DFT results

| Crystal | Space group | Method | Remark | Result |
|---|---|---|---|---|
| manganese monouranate | Imma | r2SCAN+U+rVV10 | - | maximum magnetic moment on an individual atom 4.09 μ_B; volume magnetization μ0M 0.76 T; energetic preference for ferromagnetism over the lowest-lying alternative ordering 5 meV per magnetic atom |
| U2Co3Si5 | Ibam | DFT (r2SCAN) | - | maximum magnetic moment on an individual atom 1.82 μ_B; volume magnetization μ0M 0.00 T; unsigned degree of spin polarisation at EF 0.0 %; energetic preference for ferromagnetism over the lowest-lying alternative ordering -19 meV per magnetic atom |
| Cs2AuSb | Fm-3m | DFT (PBE) | - | maximum magnetic moment on an individual atom 1.30 μ_B; volume magnetization μ0M 0.12 T; unsigned degree of spin polarisation at EF 100 %; energetic preference for ferromagnetism over the lowest-lying alternative ordering 12 meV per magnetic atom |
| LiPt2O4 | C2/c | DFT (r2SCAN) | - | maximum magnetic moment on an individual atom 0.46 μ_B; volume magnetization μ0M 0.14 T; energetic preference for ferromagnetism over the lowest-lying alternative ordering 12 meV per magnetic atom |
| NaMn2SbTe | I4_1md | DFT (r2SCAN) | - | maximum magnetic moment on an individual atom 4.18 μ_B; volume magnetization μ0M 0.00 T; energetic preference for ferromagnetism over the lowest-lying alternative ordering -344 meV per magnetic atom |
| Co2HfSi | Fm-3m | r2SCAN+rVV10 | - | maximum magnetic moment on an individual atom 1.17 μ_B; volume magnetization μ0M 0.45 T; unsigned degree of spin polarisation at EF 100 %; energetic preference for ferromagnetism over the lowest-lying alternative ordering 147 meV per magnetic atom |
| CsMoCl4 | P4/mbm | r2SCAN+rVV10 | - | maximum magnetic moment on an individual atom 1.96 μ_B; volume magnetization μ0M 0.00 T; energetic preference for ferromagnetism over the lowest-lying alternative ordering -19 meV per magnetic atom |
| YPaPt2 | Fm-3m | DFT (r2SCAN) | - | maximum magnetic moment on an individual atom 0.77 μ_B; volume magnetization μ0M 0.15 T; unsigned degree of spin polarisation at EF 22 %; energetic preference for ferromagnetism over the lowest-lying alternative ordering 21 meV per magnetic atom |
| Cs2CrBr4 | P4/mmm | r2SCAN+U | - | maximum magnetic moment on an individual atom 3.54 μ_B; volume magnetization μ0M 0.00 T; energetic preference for ferromagnetism over the lowest-lying alternative ordering -5 meV per magnetic atom |
| MnCrAsO6 | P-42_1m | PBE+U | - | maximum magnetic moment on an individual atom 3.11 μ_B; volume magnetization μ0M 0.78 T; unsigned degree of spin polarisation at EF 100 %; energetic preference for ferromagnetism over the lowest-lying alternative ordering 25 meV per magnetic atom |
| La3FeO5 | C2/m | r2SCAN+U | the magnetic order is undecided | maximum magnetic moment on an individual atom 2.74 μ_B; volume magnetization μ0M 0.00 T; unsigned degree of spin polarisation at EF 0.0 %; energetic preference for ferromagnetism over the lowest-lying alternative ordering 0.0 meV per magnetic atom |
| CuPt5O8 | P-4m2 | DFT (r2SCAN) | the magnetic order is undecided | maximum magnetic moment on an individual atom 0.25 μ_B; volume magnetization μ0M 0.06 T; unsigned degree of spin polarisation at EF 39 % |